First-principles data

LAK on r2SCAN geometries predicts that an O atom (bonded to 1 In, 2 Ga and 1 Zn; to 2 Ga and 1 Zn without the defect; 3.69 Å from the defect) at an O vacancy holding one H (charge -1; as H on metal; the missing O was bonded to 1 Ga and 3 Zn; nearest metals Ga at 1.7 Å, Zn at 1.8 Å, Zn at 2.1 Å, Ga at 3.7 Å and In at 3.7 Å) in a-InGaZnO4 (low density, 4.75 g/cc) (remark: such values missed their lab check; a learned potential made the glass; it may ionize in a larger cell; metals trap two of the electrons, and in HSE06 such forms are almost never as stable as charge +1) has a ¹⁷O NMR quadrupolar coupling parameter C_Q of -3.26 MHz.